DFT results

When a (0 0 1)-oriented Ni₂Cr surface (I4/mmm) (16.0 Å thick) is calculated with DFT-r2SCAN, the electron work function is 4.43 eV. We ran DFT-r2SCAN on a (001) film of Zn₂Ti₃O (around 8 Å in thickness, indices relative to the ordered structure's axes, outermost Ti exchanged for Cr) (remark: doubtful) and found that its electron work function is 4.09 eV. We ran DFT-HSE06 on the (110) surface of Ir2CoGe4 (C2/m) (9.8 Å film) and found that its electron work function is 4.71 eV. We ran DFT-PBEsol on a (0 0 1)-oriented Al₈Cu₂Co surface (C2/m) (5.0 Å thick) and found that its electron work function is 4.15 eV. When the (001) surface of IrNi (I41/amd) (11.2 Å film) is calculated with r2SCAN+rVV10, the electron work function is 5.46 eV. We ran BEEF-vdW on a (101̄0)-oriented Ni₂Nb surface (P6₃/mmc) (4.1 Å thick) and found that its electron work function is 4.33 eV. We ran HSE12s on a (0 0 1)-oriented AlCoTi surface (Cmcm) (8.0 Å thick) and found that its electron work function is 4.23 eV. We ran DFT-HSE06 on the (10-10) surface of Mg3Y3Pt2Al (P-62m) (12.9 Å film) and found that its electron work function is 3.21 eV. When a (1 1 0)-oriented Ir₈Ti surface (I4/mmm) (17.2 Å thick) is calculated with DFT-r2SCAN, the electron work function is 5.26 eV. When a (101̄0)-oriented AlZrMg surface (P6̄2m) (20.4 Å thick) is calculated with mTASK, the electron work function is 3.53 eV. We ran DFT-HSE06 on a (1 0 0)-oriented GaNi₂Ge₂ surface (Pmmn) (6.0 Å thick) and found that its electron work function is 4.81 eV. When a (1 1 0)-oriented Zn₄Pt₅W surface (P4/mmm) (7.9 Å thick) is calculated with r2SCAN+rVV10, the electron work function is 4.90 eV. We ran TM on a (001) film of CmAs (about 12 Å thick, with Sn for the outermost Cm) and found that its electron work function is 4.99 eV. When a (112̄0)-oriented ZnCuOS surface (P3m1) (8.3 Å thick) is calculated with vdW-DF2, the electron work function is 6.08 eV. We ran DFT-r2SCAN on a (0 0 1)-oriented Ag₂Pd surface (I4/mmm) (5.9 Å thick) (remark: doubtful) and found that its electron work function is 4.22 eV. When the (10-11) surface of Co3Ni2 (R-3m) (4.2 Å film) is calculated with DFT-PBEsol, the electron work function is 4.80 eV. We ran DFT-PBEsol on the (1 0 1) face of AmOCl (americium oxychloride) (P4/nmm) (6.8 Å thick) (remark: doubtful) and found that its electron work function is 3.31 eV. We ran DFT-HSE06 on a (101̄1)-oriented Ni₃Rh₂ surface (R3̄m) (4.5 Å thick) (remark: doubtful) and found that its electron work function is 4.47 eV. We ran DFT-HSE06 on a (101̄0)-oriented RhGe₄ surface (P3₁21) (3.6 Å thick) and found that its electron work function is 4.71 eV. When a (100) film of Ni₂PdCoFe₂ (thickness ≈ 11 Å, indices referred to the ordered cell) is calculated with HSE12s, the electron work function is 3.78 eV. We ran BLYP on a (0 1 0)-oriented honeycomb layered Na₃SbCo₂O₆ surface (9.1 Å thick) and found that its electron work function is 3.06 eV. We ran rev-vdW-DF2 on a (1 0 0)-oriented Mn₄HfAs₂ surface (P4₂/mnm) (10.4 Å thick) (remark: doubtful) and found that its electron work function is 4.49 eV. We ran DFT-r2SCAN on a (1 1 0)-oriented AuPd₄W surface (Pmmm) (4.5 Å thick) and found that its electron work function is 4.97 eV. When a (0 0 1)-oriented CoVSi surface (Pnma) (10.1 Å thick) is calculated with DFT-r2SCAN, the electron work function is 4.33 eV.